Simulation summary

r²SCAN run on Cs4Rb8Cu12SbO4(AsO4)7 (space group R3m) finished: density = 4.44 g/cm³, energy above competing phases = 43 meV/atom, cohesive energy = 4.02 eV/atom
r²SCAN run on Ru32Cu8C (space group P-3m1), without spin polarization finished: density = 11.64 g/cm³, cohesive energy = 5.76 eV/atom, states at Fermi level = 0.742 per eV per atom
r²SCAN run on LiGa3As2S2 (space group P-4m2) finished: density = 4.18 g/cm³, cohesive energy = 3.51 eV/atom
r²SCAN run on Cr2W8N11 (space group Cmmm) finished: density = 12.13 g/cm³, cohesive energy = 6.20 eV/atom, states at Fermi level = 0.265 per eV per atom
r²SCAN+U+rVV10 run on Cr4O5F2 (space group P-1) finished: density = 4.84 g/cm³, energy above competing phases = 71 meV/atom
GGA-PBEsol run on CuAlTe2 (space group I-42d) finished: density = 5.35 g/cm³ [observed: density = 5.5 g/cm³ (chalcopyrite)]
r²SCAN+rVV10 run on Na3Ba2Th3F18 (space group Cm) finished: density = 5.80 g/cm³, energy above competing phases = 34 meV/atom, cohesive energy = 5.67 eV/atom
r²SCAN+rVV10 run on Zn3GaS4Cl (space group Cmc2_1) finished: density = 3.78 g/cm³, cohesive energy = 3.40 eV/atom